Simulation summary

The reaction MoCl5 → MoCl4* + Cl* at a full inhibitor layer of butyltrihydroxysilane (bound by Si(nBu)(OH)3 → SiC4H11O3* + ½ H2; 5.6 per nm²), less one molecule per cell, on bare TiN(100) (1.78 nm² cell, gas at 10 Pa) was studied in transition-state theory on r²SCAN+rVV10 (remark: not checked against measurements; a product has no bond to the surface, and might desorb; an unconfirmed saddle; with estimated vibrations), where its log10 of the reverse rate constant in s⁻¹ at 400 °C equals 4.8.
An O atom (bonded to 3 Zn at 1.89 to 1.92 Å) in In-Zn-O in the amorphous phase (In:Zn at. ratio 1:3) (defect-free, quenched sample 1) was studied in r2SCAN meta-GGA (remark: such values missed their lab check; a learned potential made the glass), where its NQCC C_Q for ¹⁷O equals 3.86 MHz and its quadrupolar asymmetry equals 0.67.
Within CCSD(T)//ωB97X-D3(BJ), the gas-phase dissociative ionization e⁻ + BH2(OEt) → BH(OEt)⁺ + H + 2 e⁻ (remark: not checked against measurements) is found to have a minimum energy thermochemically required for the reaction at 0 K of 10.58 eV.
oxygen interstitial (O_i) in amorphous In-Ga oxide with In:Ga = 2:1 (at a site where it rests at charge 0 as a peroxide ion, with O bonded to Ga at 2.03 Å, In at 2.17 Å, In at 2.58 Å, and O bonded to Ga at 2.13 Å, In at 2.23 Å, Fermi level at the conduction band minimum, against ½O2) was studied in DD-PBE0 (remark: a learned potential made the glass; not checked against measurements, and a related check on crystals missed; one site in one model), where its E^f (q = 0) equals 0.67 eV and its E^f (q = -2) equals -0.91 eV.